formula, symmetry, case, functional, remark, ionization potential [eV], lab value
AlAsSiS, -, "Ga substituting for Al in a sheet, 1 in 12", DFT (PBEsol), doubtful, 5.6, -
Cs2TiBr5I, I4mm, "(100) surface, 3.8 Å film", DFT (PBEsol), -, 6.0, -
SnS₂, R3̄m, "2D sheet, number of layers: 3", HSE12s, -, 7.5, "SnS2 (P-3m1): ionisation energy = 6.44 eV (single crystal, 300 K, slight surface contamination, possible band bending, XPS)"
Hf₂SnSSe₅, Cm, "2D sheet, 1L", HISS, -, 6.8, -
FrKI₂, R3̄m, "(101̄0)-oriented surface, film 12.0 angstroms in thickness", mBEEF, -, 4.9, -
RhAsS, Pca21, "(010) surface, 17.3 Å film", revTPSS, -, 4.9, -
K2S2O5, P21/m, "(010) surface, 6.1 Å film", DFT (PBEsol), -, 5.6, -
ordered ZnS₀.₂₅Te₀.₇₅, I4̄2m, "(100)-oriented surface, film 8.8 angstroms in thickness", DFT (PBEsol), -, 4.7, -